DFT results

formula & space group & method & result \\
\hline
copper gallium selenide (Cu$_{3}$Ga$_{4}$Se$_{8}$) & P1, triclinic & r²SCAN+rVV10 & magnetic moment per atom 0.00 μ_B/atom \\
Na3SeF & Pm-3m & HSE06 & E$_{f}$ -1.80 eV atom⁻¹ \\